First-principles data

Calculations on the CoCl2 adsorbate on the CoAl(110) slab with mixed Al–Co termination and a pre-existing adlayer of 3.3 CH3CH(CH2)CH3 units per nm² (in-plane cell area 0.91 nm²) with rev-vdW-DF2 yield a minimum Co(ads)-Co(surf) bond distance of 2.23 Å, a shortest Co-Al distance (adsorbate Co, surface Al) of 2.56 Å, a shortest Cl-Co distance (adsorbate Cl, surface Co) of 2.34 Å, a shortest Cl-Al distance (adsorbate Cl, surface Al) of 2.49 Å and a longest Co-Cl bond length in the adsorbate of 2.42 Å.